Calculated properties

The reaction MoCl5 → MoCl4* + Cl* at a full inhibitor layer of p-toluidine (bound by toluidine → C7H8N* + ½ H2; 5.6 per nm²), less one molecule per cell, on bare (100) face of TiN (lateral cell area: 1.78 nm²) was studied in optB88-vdW//r2SCAN+rVV10 (remark: not checked against measurements; from a constrained structure, not a true saddle; the top may be a constrained point on the way into the layer), where its transition-state energy referenced to the reactants at infinite separation equals 1.10 eV and its ΔE‡ shift of the TS level by the inhibitor (inhibited − uninhibited, best site on each) equals 6.17 eV. The reaction [C4H9O3P]H* + MoO2Cl2 → [C4H9O3P]MoOCl2(OH)* at a full inhibitor layer of butylphosphonic acid (bound by BuPO3H2 → PC4H10O3* + H*; 2.8 per nm²) on Co native oxide surface model: wurtzite CoO(0001), 5.7 OH/nm², all bridging (1.40 nm² slab cell, gas phase at 10 Pa) was studied in transition-state theory on r2SCAN+rVV10 (remark: not checked against measurements; a chelated product may be lower; its electronic state is in doubt; the product can fall back, so it assumes a further step that takes 1 s; with estimated vibrations), where its base-10 logarithm of the per-site net rate in s⁻¹ at 250 °C, assuming no competing reactions equals -2.9, its base-10 logarithm of the per-site net rate in s⁻¹ at 400 °C, assuming no competing reactions equals -5.1 and its base-10 logarithm of the per-site net rate in s⁻¹ at 550 °C, assuming no competing reactions equals -6.4. Within transition-state theory on rev-vdW-DF2//r2SCAN+rVV10, the reaction [C6H17N2Si]* + Mo(CO)6 → [C6H17N2Si]Mo(CO)5* + CO at a full inhibitor layer of bis(dimethylamino)dimethylsilane (bound by SiMe2(NMe2)2 → SiC6H17N2* + ½ H2; 2.0 per nm²) on bare Mo(110) (1.54 nm² cell, gas at 10 Pa) (remark: not checked against measurements; an unconfirmed saddle; other bonds change too; with estimated vibrations) is found to have a base-10 logarithm of the per-site net rate in s⁻¹ at 150 °C, assuming no competing reactions of -22.5, a base-10 logarithm of the per-site net rate in s⁻¹ at 250 °C, assuming no competing reactions of -18.9 and a base-10 logarithm of the per-site net rate in s⁻¹ at 350 °C, assuming no competing reactions of -16.4. Within transition-state theory on rev-vdW-DF2//r2SCAN+rVV10, the reaction O-H* + Ru(acac)3 → O-Ru(acac)2* + Hacac (Ru(acac)3 = tris(acetylacetonato)ruthenium) on amorphous HfO2 with 6.7 OH per nm² (2.39 nm² cell, gas at 10 Pa) (remark: this method missed its lab check on sticking probabilities; one patch of a glass that a learned potential made) is found to have a base-10 logarithm of the per-site net rate in s⁻¹ at 150 °C, assuming no competing reactions of -6.5, a base-10 logarithm of the per-site net rate in s⁻¹ at 250 °C, assuming no competing reactions of -6.1, a base-10 logarithm of the per-site net rate in s⁻¹ at 350 °C, assuming no competing reactions of -5.8 and a base-10 logarithm of the per-site net rate in s⁻¹ at 450 °C, assuming no competing reactions of -5.5. Within transition-state theory on r2SCAN+rVV10, the reaction C4H10O3P* + H2O → BuPO3H2 + OH* at a full inhibitor layer of butylphosphonic acid (bound by BuPO3H2 → PC4H10O3* + H*; 3.8 per nm²) on bare C54-TiSi2(001) (1.57 nm² cell, gas at 10 Pa) (remark: this method missed its lab check on layers' densities and losses; includes a rearrangement of the surface; the loss may only thin the layer; the saddle may be that of another motion; the slab has a lower form) is found to have a base-10 logarithm of the per-site net rate in s⁻¹ at 150 °C, assuming no competing reactions of -24.8, a base-10 logarithm of the per-site net rate in s⁻¹ at 250 °C, assuming no competing reactions of -18.3, a base-10 logarithm of the per-site net rate in s⁻¹ at 350 °C, assuming no competing reactions of -14.0 and a base-10 logarithm of the per-site net rate in s⁻¹ at 450 °C, assuming no competing reactions of -10.8. MoO2Cl2 adsorbed on a full inhibitor layer of phenylphosphonic acid (bound by PhPO3H2 + OH* → PC6H6O3* + H2O; 3.4 per nm²) on amorphous SiO2 film surface with an areal OH density of 4.1/nm² (1.45 nm² slab cell, gas phase at 10 Pa) was studied in transition-state theory on ωB97M-V//r2SCAN+rVV10 (remark: not checked against measurements; one patch of a glass that a learned potential made; the slab has a lower form; with estimated vibrations), where its log10(equilibrium coverage) of the molecularly adsorbed species at 400 °C, as a fraction of sites and with reactions neglected equals -5.0. Within transition-state theory on r2SCAN+rVV10, the reaction HfCp(NMe2)3 → Hf(NMe2)3* + C5H5* (with further changes of bonds; HfCp(NMe2)3 = (cyclopentadienyl)tris(dimethylamido)hafnium) on clean NiSi(010) (Pnma setting, b the shortest axis) (1.13 nm² slab cell, gas phase at 10 Pa) (remark: this method missed its lab check on sticking probabilities; a lower path may exist; crowded by its periodic images; other bonds change too; the product can fall back, so it assumes a further step that takes 1 s; the slab has a lower form; with estimated vibrations) is found to have a base-10 logarithm of the per-site net rate in s⁻¹ at 150 °C, assuming no competing reactions of -7.3, a base-10 logarithm of the per-site net rate in s⁻¹ at 250 °C, assuming no competing reactions of -3.8, a base-10 logarithm of the per-site net rate in s⁻¹ at 350 °C, assuming no competing reactions of -2.4 and a base-10 logarithm of the per-site net rate in s⁻¹ at 450 °C, assuming no competing reactions of -4.6. Within transition-state theory on rev-vdW-DF2//r2SCAN+rVV10, the reaction LaCp3 → LaCp3* (between the inhibitors; LaCp3 = tris(cyclopentadienyl)lanthanum) at a full inhibitor layer of (dimethylamino)trimethylsilane (bound by SiMe3(NMe2) → SiC5H14N* + ½ H2; 2.0 per nm²) on clean W(110) (1.48 nm² slab cell, gas phase at 10 Pa) (remark: not checked against measurements; from a constrained structure, not a true saddle; may include the layer's own decomposition; the inhibitors move aside, over an unknown barrier; the top is only an upper limit; the top may be a constrained point on the way into the layer; with estimated vibrations) is found to have an Arrhenius activation energy of the reaction from the adsorbed state at 250 °C of 0.52 eV. Within transition-state theory on r2SCAN+rVV10, the reaction [C7H5O2]* + Ru(tmm)(CO)3 → [C7H5O2]Ru(tmm)(CO)2* + CO (Ru(tmm)(CO)3 = tricarbonyl(trimethylenemethane)ruthenium) at a full inhibitor layer of benzoic acid (bound by PhCOOH → C7H5O2* + ½ H2; 1.9 per nm²) on clean Ru(0001) (1.57 nm² slab cell, gas phase at 10 Pa) (remark: not checked against measurements; an unconfirmed saddle; with estimated vibrations) is found to have a lg(A/s⁻¹) for the forward reaction of the adsorbed reactant, T = 250 °C of 12.5 and a log10 of the rate constant from the adsorbed state in s⁻¹ at 250 °C of -4.7. HfCl4 adsorbed on a full inhibitor layer of imidazole (bound by imidazole → C3H3N2* + ½ H2; 6.1 per nm²), less one molecule per cell, on clean Cu(111) (lateral cell area: 1.48 nm²) was studied in r2SCAN+rVV10, where its shortest distance from the molecule's Cl to an inhibitor's H equals 2.51 Å, its shortest distance from the molecule's Hf to an inhibitor's C equals 2.49 Å, its vertical distance of the precursor's Hf above the undisturbed layer's highest heavy atom equals 1.5 Å and its sum of the Bader net atomic charges over the adsorbed molecule equals -0.19 e. The reaction Mo(PhEt)* + H2 → MoH(PhEt·H)* on hydroxylated monoclinic ZrO2(-111), with 4.5 bridging OH per nm², carrying the product of Mo(PhEt)2 → Mo(PhEt)* + PhEt (lateral cell area: 1.33 nm²) was studied in optB88-vdW//r2SCAN+rVV10 (remark: not checked against measurements; a lower path may exist; the precursor's own reaction is doubtful), where its transition-state energy referenced to the reactants at infinite separation equals 0.20 eV. The reaction Ru(dmbd)(CO)3 → RuC9H10O3* (in which the surface's O-H bond parts; Ru(dmbd)(CO)3 = tricarbonyl(2,3-dimethylbutadiene)ruthenium) on OH-terminated wurtzite ZnO(0001) with a bridging hydroxyl density of 5.6 nm⁻² (lateral cell area: 1.08 nm²) was studied in r2SCAN+rVV10 (remark: not checked against measurements; the polar slab has an unscreened field), where its ΔEr for forming the adsorbed products from the non-interacting reactants, with the surface annealed equals -1.42 eV. Within transition-state theory on optB88-vdW//r2SCAN+rVV10, the reaction Ru(EtCp)2 → C14H17Ru* + H* (by C-H scission; Ru(EtCp)2 = bis(ethylcyclopentadienyl)ruthenium) at a full inhibitor layer of bis(dimethylamino)dimethylsilane (bound by SiMe2(NMe2)2 + H* → SiC4H12N* + C2H7N; 2.0 per nm²) on amorphous MoO3 surface bearing 4.1 OH groups per square nanometer, a model of the native oxide on Mo metal (1.46 nm² slab cell, gas phase at 10 Pa) (remark: not checked against measurements; a structure isn't fully relaxed; from a constrained structure, not a true saddle; one patch of a glass that a learned potential made; with estimated vibrations) is found to have an Arrhenius activation energy of the reaction from the adsorbed state at 250 °C of 1.79 eV, a log10 of the rate constant from the adsorbed state in s⁻¹ at 250 °C of -3.6 and a log10 of the forward rate per site in s⁻¹ at 250 °C, ignoring the reverse reaction of -9.2. Within transition-state theory on optB88-vdW//r2SCAN+rVV10, the reaction MoO2(acac)* + H2 → (MoO2(acac)·H2)* (with its H-H bond parted) on amorphous TiO2 surface with an OH density of 4.1 nm⁻² and chemisorbed O-MoO2(acac)* formed when MoO2(acac)2 reacts at O-H* and releases Hacac (1.46 nm² slab cell, gas phase at 10 Pa) (remark: not checked against measurements; a structure isn't fully relaxed; one patch of a glass that a learned potential made; the precursor's own reaction is doubtful; with estimated vibrations) is found to have a base-10 logarithm of the per-site net rate in s⁻¹ at 150 °C, assuming no competing reactions of -19.8, a base-10 logarithm of the per-site net rate in s⁻¹ at 250 °C, assuming no competing reactions of -15.4, a base-10 logarithm of the per-site net rate in s⁻¹ at 350 °C, assuming no competing reactions of -13.2 and a base-10 logarithm of the per-site net rate in s⁻¹ at 450 °C, assuming no competing reactions of -12.8. The reaction N-H* + MoOCl4 → N-MoOCl3* + HCl on Si(100)-(2×1), with one NH2 and one H on each dimer, and every NH2 on the same side of the row (1.18 nm² cell) was studied in optB88-vdW//r2SCAN+rVV10 (remark: r2SCAN+rVV10 missed its lab check on barriers; the path was followed in a higher electronic state), where its transition-state energy referenced to the reactants at infinite separation equals -0.83 eV. The reaction F* + HfCl4 → Cl* + HfFCl3 at a full inhibitor layer of (dimethylamino)trimethylsilane (bound by SiMe3(NMe2) → SiMe3(NMe2)*; 0.9 per nm²) on amorphous Al2O3 with 7.2 F per nm² (1.11 nm² cell, gas at 10 Pa) was studied in transition-state theory on optB88-vdW//r2SCAN+rVV10 (remark: not checked against measurements; one patch of a glass that a learned potential made; the slab has a lower form; with estimated vibrations), where its Ea,des of the gaseous product at 250 °C (Arrhenius) equals 1.27 eV and its log10 k in s⁻¹ for the product desorption step at 250 °C equals 5.5. B2H6 adsorbed on Si0.5Ge0.5(100)-(2×1) slab with one H adsorbed on each atom of the surface dimers (1.22 nm² slab cell, gas phase at 10 Pa) was studied in transition-state theory on rev-vdW-DF2//r2SCAN+rVV10 (remark: not checked against measurements; one random arrangement of the alloy), where its log10(equilibrium coverage) of the molecularly adsorbed species at 250 °C, as a fraction of sites and with reactions neglected equals -8.7. Within RPBE//r2SCAN+rVV10, the reaction Ru(EtCp)(NC4H4) → C11H12NRu* + H* (by C-H scission; Ru(EtCp)(NC4H4) = (ethylcyclopentadienyl)(pyrrolyl)ruthenium) on clean Pt(111) (lateral cell area: 1.07 nm²) (remark: r2SCAN+rVV10 missed its lab check on barriers; a lower, reacted state exists; its electronic state is in doubt) is found to have an ETS − EIS, with the adsorbed state as initial state (IS) of 1.13 eV. Within rev-vdW-DF2//r2SCAN+rVV10, the reaction MoO2(acac)* + H2 → MoHO(OH)(acac)* on amorphous Si3N4 with 4.3 NH2 and 4.3 NH per nm², carrying the product of N-H* + MoO2(acac)2 → N-MoO2(acac)* + Hacac (lateral cell area: 2.33 nm²) (remark: not checked against measurements; its edge-sharing tetrahedra may be unusually reactive; one patch of a glass that a learned potential made; the precursor's own reaction is doubtful; the reference surface relaxed to a lower form; the slab has a lower form) is found to have an ETS − EIS, with the adsorbed state as initial state (IS) of 1.44 eV, a transition-state energy referenced to the reactants at infinite separation of 1.38 eV and a reaction energy from the separated reactants to the adsorbed products of 0.51 eV.